Calculated properties

At the r2SCAN+rVV10 level, a (11-1)-oriented In1 La4 Rb1 Te4 surface (space group C2/m) shows a surface energy per unit area of 0.83 J m-2.
At the r²SCAN level, a (10-1)-oriented Cr1 Hf1 La4 O12 Ru2 surface (space group P2_1/c) shows a surface energy per unit area of 1.48 J m-2.
According to r²SCAN, a (111)-oriented Ag1 Cd7 Mg8 Te16 surface (space group P-4) has a surface energy per unit area of 0.44 J m-2.
At the r2SCAN+rVV10 level, a (310)-oriented As1 C1 Th2 surface (space group I-42d) shows a surface energy per unit area of 1.38 J m-2.